Simulation summary

| Compound | Space group | System | Theory | Result |
|---|---|---|---|---|
| NaAgAl2Se4 | I-4 | - | HSE06 hybrid DFT | calculated band gap Eg 2.83 eV |
| RbKSb2S4 | C2 | (100) surface, 15.2-Å-thick slab | HISS | calculated Eg (direct) 2.745 eV |